Calculated properties

When TiReS2Se2 (space group P-6m2) (-0.75% biaxial strain in the (0001) plane) is calculated with PBE+D3(BJ), the volume is 18.3 Å³/atom.
When MgTi4O8 (space group R-3m) (-1.6% biaxial strain in the (0001) plane) is calculated with MACE-MPA-0 (machine-learned potential), the volume is 11.4 Å³/atom.
We ran DFT (PBEsol) on CoPdSn4 (space group P4/mmm) and found that its calculated density is 8.591 g/cm³, its average distance from each atom to its closest neighbor is 2.689 Å, its lattice parameter a is 4.413 Å, its lattice parameter c is 6.354 Å and its average distance from the Pd site to its 8 nearest neighbors is 2.766 Å.
We ran DFT (PBE) on CaCdO2 (space group P4/mmm) (remark: doubtful; without LO-TO splitting) and found that its top zone-centre optical mode is 560 cm⁻¹.
When TiSiO4 (space group F-43m) (on the lattice of SnSiO4) is calculated with DFT (PBEsol), the calculated smallest direct gap is 3.871 eV.
We ran GFN1-xTB (tight binding) on B7N2P3As2 (space group Imm2) and found that its lowest zone-center optical phonon frequency (negative if imaginary) is 104.6 cm⁻¹.
When Ga3N2Sb (space group P3m1) is calculated with HSE06 hybrid DFT, the calculated bandgap energy is 0.00 eV.
When Cd4SeTe3 (space group P3m1) (+1% biaxial strain in the (0001) plane) is calculated with bond-order (force field), the volume is 32.7 Å³/atom.
We ran MACE-MPA-0+D3(BJ) (machine-learned potential) on SiSn (space group Cm) (+1% biaxial strain in the (001) plane) and found that its E(ε) − E(0) is 1.396 meV per atom and its direction-averaged in-plane stress σip (positive for tension) is 0.833 GPa.
We ran DFT (PBE) on W3MoN4 (space group Pmm2) and found that its volume is 10.3 Å³/atom.
When WS3 (space group P-421m) is calculated with DFT (PBEsol), the calculated bandgap energy is 1.00 eV.
We ran DFT (PBE) on HfMoN2 (space group P-6m2) (remark: without LO-TO splitting) and found that its top zone-centre optical mode is 495 cm⁻¹.